Simulation summary

When an intermediate of the gas-phase reaction RuCp2 + Si(OCH3)(OSiH3)3 → Ru(CH3O)Cp + Si(OSiH3)3(cyclo[CHCHCHCHCH]) (singlet, with both the old and the new bonds; second reactant: a molecular model of a methoxy group; surface modeled: silica) is calculated with ωB97X-D3(BJ), the Ru–C distance (bond broken in the reaction) is 2.15 Å, the MBO of the Ru–C bond that breaks in the reaction is 2.23, the Si–O distance (bond broken in the reaction) is 1.97 Å, the MBO of the Si–O bond that breaks in the reaction is 0.49, the distance between the Ru and O atoms that become bonded in the reaction is 2.14 Å and the Ru-O Mayer bond order (bond formed by the reaction) is 0.32.